DFT results

## Hf3Mo3C2N4 (P3m1, No. 156)
optB86b-vdW results
average volume per atom: 11.1 Å^3/atom

## CoCu5Sn6 (P-3m1), -1% uniaxial strain along [1-100]
DFT-PBEsol results
mean density of states in a window of roughly ±0.4 eV centred on E_F: 0.427 states/eV per atom
E(ε) − E(0): 0.463 meV per atom
longitudinal stress in uniaxial tension (+) or compression (−): -0.786 GPa